Calculated properties

* GaInSTe2, 2D slab: PBE density of states N(E) averaged over approximately EF ± 0.2 eV 0.356 states/eV per atom
* fcc Ti: RPBE density of states N(E) averaged over approximately EF ± 0.2 eV 1.629 states/eV per atom, mean Fermi velocity ⟨vF⟩ 3.551 10⁵ m/s
* Nb4HfN5 (I4/mmm, No. 139), at 3 GPa: rVV10 density of states N(E) averaged over approximately EF ± 0.2 eV 0.373 states/eV per atom
* SnAg3Cu2 (Amm2, No. 38), at 1.5 GPa: r²SCAN density of states N(E) averaged over approximately EF ± 0.2 eV 0.261 states/eV per atom